Simulation summary

We ran GGA-PBEsol on monoclinic (P21/c) ZrO2 with La on 12.5% of the cation sites and Mo on 6.25% of the cation sites (stress-free, one quasi-random Zr26La4Mo2O64 cell) (remark: the monoclinic phase is strongly distorted) and found that its mean static k value at fixed strain is 28.8, its smallest principal component of the clamped static dielectric tensor is 21.2, its intermediate principal static κ at fixed strain is 29.8 and its largest eigenvalue of the static dielectric tensor at fixed strain is 35.4.
We ran r2SCAN+rVV10 with PBEsol's Born charges and ε∞ on Ca-doped Sr5Ti4O13 (Ruddlesden-Popper phase, 1 Sr replaced per 2 formula units) (stress-free, space group P1, the ideal Ruddlesden-Popper cell's axes a ≤ b, single domain at 0 K and fixed strain) (remark: this method missed its lab check; functionals disagree over twofold along one direction; the cell is polar, so this may be a frozen ferroelectric's response) and found that its isotropic average of the static dielectric tensor is 248, its ε_s along a is 403, its ε_b(0) is 290 and its ε_c(0) is 52.1.
When tetragonal P42/nmc Hf0.5Zr0.5O2 co-doped with Sc on 3.12% of cation sites and H on 1.56% of anion sites (zero external stress, random alloy modelled by one Zr16Hf15ScO63H SQS) is calculated with GGA-PBEsol (remark: the same calculation in r2SCAN+rVV10 missed its lab check; functionals disagree widely), the mean static k value at fixed strain is 60.7, the smallest principal component of the clamped static dielectric tensor is 19.2, the intermediate principal static κ at fixed strain is 80.8 and the largest eigenvalue of the static dielectric tensor at fixed strain is 82.2.
We ran GGA-PBEsol on monoclinic (P21/c) HfO2 with Y on 3.12% of the cation sites and H on 1.56% of the anion sites (stress-free, one quasi-random Hf31YO63H cell) and found that its mean static k value at fixed strain is 18.0, its smallest principal component of the clamped static dielectric tensor is 14.9, its intermediate principal static κ at fixed strain is 18.6 and its largest eigenvalue of the static dielectric tensor at fixed strain is 20.5.
We ran GGA-PBEsol on anatase TiO2:Er,Ta (1 Er and 1 Ta at Ti sites, 16-formula-unit cell) (most stable of the configurations tested, unstressed P1 structure, axes as in ideal anatase with a ≤ b, single-domain constant-strain values at 0 K) (remark: the same calculation in r2SCAN+rVV10 missed its lab check; the cell is polar, so this may be a frozen ferroelectric's response) and found that its isotropic average of the static dielectric tensor is 53.1, its ε_s along a is 58.8, its ε_b(0) is 71.5 and its ε_c(0) is 28.9.
When a TiO2/SnO2 superlattice (anatase structure, (001) orientation) (5/1 cation-layer sequence, relaxed at zero stress, symmetry I-4m2, ideal anatase axes, a ≤ b, 0 K single domain, strain frozen) is calculated with GGA-PBEsol (remark: the same calculation in r2SCAN+rVV10 missed its lab check), the isotropic average of the static dielectric tensor is 50.3, the static dielectric constant perpendicular to the layers is 21.3, the ε_s along a is 64.8, the ε_b(0) is 64.8 and the ε_c(0) is 21.3.
When P21/c ZrO2 co-doped with 3.12% Sc on the cation sublattice and 1.56% H on the anion sublattice (zero external stress, random alloy modelled by one Zr31ScO63H SQS) is calculated with GGA-PBEsol, the mean static k value at fixed strain is 20.3, the smallest principal component of the clamped static dielectric tensor is 16.8, the intermediate principal static κ at fixed strain is 21.2 and the largest eigenvalue of the static dielectric tensor at fixed strain is 22.9.
We ran r²SCAN on P21/c Hf0.5Zr0.5O2 co-doped with 12.5% Gd and 6.25% Si on the cation sublattice, charge-compensated by vacancies on 3.12% of O sites (zero external stress, random alloy modelled by one Hf13Zr13Gd4Si2O62 SQS) and found that its mean static k value at fixed strain is 18.2, its smallest principal component of the clamped static dielectric tensor is 16.1, its intermediate principal static κ at fixed strain is 18.7 and its largest eigenvalue of the static dielectric tensor at fixed strain is 19.8.
When perovskite-type SrHfO3 in which cerium replaces 1 of the hafnium atoms in 8 formula units (stress-free P-1 reference state, axes a_pc ≤ b_pc ≤ c_pc, monodomain at 0 K, fixed-strain boundary conditions) is calculated with GGA-PBEsol (remark: the same calculation in r2SCAN+rVV10 missed its lab check), the isotropic average of the static dielectric tensor is 31.5, the ε_s along a is 34.5, the ε_b(0) is 29.5 and the ε_c(0) is 30.4.
When vacancy-compensated Na-doped Pca2₁ ZrO2, Na on 6.25% of cation sites and vacancies on 4.69% of O sites (zero external stress, random alloy modelled by one Zr30Na2O61 SQS) is calculated with r2SCAN+rVV10, the mean static k value at fixed strain is 25.1, the long-axis (a) static dielectric constant, strain-clamped is 21.9, the clamped static relative permittivity along b is 25.1 and the clamped static relative permittivity along the polar axis c is 28.5.
When P42/nmc HfO2 containing 12.5 cation% La, 6.25 cation% Si and compensating vacancies on 3.12% of O sites (zero external stress, random alloy modelled by one Hf26La4Si2O62 SQS) is calculated with HSE (remark: the same calculation in r2SCAN+rVV10 missed its lab check; the tetragonal cell is distorted, and is tetragonal only on average), the mean static k value at fixed strain is 25.3, the smallest principal component of the clamped static dielectric tensor is 22.6, the intermediate principal static κ at fixed strain is 26.6 and the largest eigenvalue of the static dielectric tensor at fixed strain is 26.9.
When o-HfO2 (Pca2_1) anion-doped with Se on 3.12% of the anion sublattice (σ = 0, Hf32O62Se2 supercell) is calculated with r2SCAN+rVV10, the mean static k value at fixed strain is 23.4, the long-axis (a) static dielectric constant, strain-clamped is 20.4, the clamped static relative permittivity along b is 23.7 and the clamped static relative permittivity along the polar axis c is 26.3.
When (Mg, Nb)-codoped t-ZrO2 (P42/nmc) with dopants on 6.25% and 12.5% of cation sites, respectively (zero external stress, random alloy modelled by one Zr26Nb4Mg2O64 SQS) is calculated with GGA-PBEsol (remark: the same calculation in r2SCAN+rVV10 missed its lab check), the mean static k value at fixed strain is 55.6, the smallest principal component of the clamped static dielectric tensor is 20.3, the intermediate principal static κ at fixed strain is 66.1 and the largest eigenvalue of the static dielectric tensor at fixed strain is 80.3.
We ran GGA-PBEsol on polar o-HfO2 co-doped on the cation sublattice with Ca (3.12%) and Ta (6.25%) (zero external stress, random alloy modelled by one Hf29Ta2CaO64 SQS) and found that its mean static k value at fixed strain is 22.8, its long-axis (a) static dielectric constant, strain-clamped is 20.5, its clamped static relative permittivity along b is 25.5 and its clamped static relative permittivity along the polar axis c is 22.6.
We ran r2SCAN+rVV10 with PBEsol's Born charges and ε∞ on CaTiO3 in the perovskite structure with 1 Bi and 1 Sc substituting for Ca and Ti, respectively, per 8 f.u. (single stress-free SQS, space group P1, pseudocubic axes a ≤ b ≤ c, single-domain response at 0 K and constant strain) (remark: this method missed its lab check; the perovskite cell's tilts and polarity may come from its cation order; functionals disagree on how polar it is; the cell is polar, so this may be a frozen ferroelectric's response; r2SCAN+rVV10 overestimates undoped CaTiO3's permittivity) and found that its isotropic average of the static dielectric tensor is 116, its ε_s along a is 115, its ε_b(0) is 134 and its ε_c(0) is 100.
When monoclinic (P21/c) HfO2 with La on 12.5% of the cation sites and Mo on 6.25% of the cation sites (stress-free, one quasi-random Hf26La4Mo2O64 cell) is calculated with r2SCAN+rVV10 (remark: the monoclinic phase is strongly distorted), the mean static k value at fixed strain is 28.5, the smallest principal component of the clamped static dielectric tensor is 18.2, the intermediate principal static κ at fixed strain is 29.1 and the largest eigenvalue of the static dielectric tensor at fixed strain is 38.2.
When anatase TiO2:Y,W (2 Y and 1 W at Ti sites, 16-formula-unit cell) (most stable of the configurations tested, unstressed P1 structure, axes as in ideal anatase with a ≤ b, single-domain constant-strain values at 0 K) is calculated with LDA (remark: the same calculation in r2SCAN+rVV10 missed its lab check; the cell is polar, so this may be a frozen ferroelectric's response), the isotropic average of the static dielectric tensor is 38.6, the ε_s along a is 47.2, the ε_b(0) is 46.5 and the ε_c(0) is 22.1.
We ran r²SCAN on Ag-doped tetragonal (P42/nmc) Hf0.5Zr0.5O2 with Ag on 6.25% of cation sites and compensating vacancies on 4.69% of O sites (zero external stress, random alloy modelled by one Hf15Zr15Ag2O61 SQS) (remark: the same calculation in r2SCAN+rVV10 missed its lab check; the tetragonal cell is distorted, and is tetragonal only on average) and found that its mean static k value at fixed strain is 29.2, its smallest principal component of the clamped static dielectric tensor is 25.2, its intermediate principal static κ at fixed strain is 28.8 and its largest eigenvalue of the static dielectric tensor at fixed strain is 33.6.
We ran LDA on m-phase Hf0.5Zr0.5O2 (P21/c) containing zinc at 6.25% and tungsten at 6.25% of all cations (zero external stress, random alloy modelled by one Hf14Zr14Zn2W2O64 SQS) and found that its mean static k value at fixed strain is 19.9, its smallest principal component of the clamped static dielectric tensor is 16.4, its intermediate principal static κ at fixed strain is 20.8 and its largest eigenvalue of the static dielectric tensor at fixed strain is 22.3.
We ran GGA-PBEsol on tetragonal (P42/nmc) ZrO2 with Y on 12.5% of the cation sites and compensating vacancies on 3.12% of the O sites (clamped to the polar phase's (001) plane at 0% biaxial strain, in its own lowest orientation, one quasi-random Zr28Y4O62 cell) (remark: the same calculation in r2SCAN+rVV10 missed its lab check; the tetragonal cell is distorted, and is tetragonal only on average; linear only in small fields) and found that its mean static k value at fixed strain is 34.6, its static κ normal to the film at fixed strain, in-plane fourfold axis is 38.4, its smallest principal component of the clamped static dielectric tensor is 26.6, its intermediate principal static κ at fixed strain is 37.9 and its largest eigenvalue of the static dielectric tensor at fixed strain is 39.4.
We ran r²SCAN on monoclinic (P21/c) Hf0.5Zr0.5O2 with Sc on 12.5% of the cation sites and Mo on 6.25% of the cation sites (stress-free, one quasi-random Hf13Zr13Sc4Mo2O64 cell) and found that its mean static k value at fixed strain is 20.4, its smallest principal component of the clamped static dielectric tensor is 16.3, its intermediate principal static κ at fixed strain is 21.3 and its largest eigenvalue of the static dielectric tensor at fixed strain is 23.7.
We ran LDA on polar orthorhombic (Pca21) HfO2 with Al on 12.5% of the cation sites and W on 6.25% of the cation sites (stress-free, one quasi-random Hf26Al4W2O64 cell) and found that its mean static k value at fixed strain is 23.2, its long-axis (a) static dielectric constant, strain-clamped is 19.2, its clamped static relative permittivity along b is 26.2 and its clamped static relative permittivity along the polar axis c is 24.2.
When polar orthorhombic (Pca21) Hf0.5Zr0.5O2 with Sc on 3.12% of the cation sites and F on 1.56% of the anion sites (zero external stress, random alloy modelled by one Zr16Hf15ScO63F SQS) is calculated with r2SCAN+rVV10, the mean static k value at fixed strain is 22.6, the long-axis (a) static dielectric constant, strain-clamped is 19.9, the clamped static relative permittivity along b is 24.3 and the clamped static relative permittivity along the polar axis c is 23.8.
We ran HSE on monoclinic (P21/c) ZrO2 with Pr on 18.8% of the cation sites and compensating vacancies on 4.69% of the O sites (stress-free, one quasi-random Zr26Pr6O61 cell) and found that its mean static k value at fixed strain is 20.4, its smallest principal component of the clamped static dielectric tensor is 18.0, its intermediate principal static κ at fixed strain is 20.7 and its largest eigenvalue of the static dielectric tensor at fixed strain is 22.5.
We ran LDA on polar o-Hf0.5Zr0.5O2 co-doped on the cation sublattice with Ca (3.12%) and Ta (6.25%) (zero external stress, random alloy modelled by one Zr15Hf14Ta2CaO64 SQS) and found that its mean static k value at fixed strain is 23.1, its long-axis (a) static dielectric constant, strain-clamped is 20.5, its clamped static relative permittivity along b is 25.6 and its clamped static relative permittivity along the polar axis c is 23.3.
We ran LDA on m-phase HfO2 (P21/c) containing magnesium at 6.25% and molybdenum at 6.25% of all cations (zero external stress, random alloy modelled by one Hf28Mg2Mo2O64 SQS) and found that its mean static k value at fixed strain is 19.1, its smallest principal component of the clamped static dielectric tensor is 15.4, its intermediate principal static κ at fixed strain is 20.0 and its largest eigenvalue of the static dielectric tensor at fixed strain is 21.9.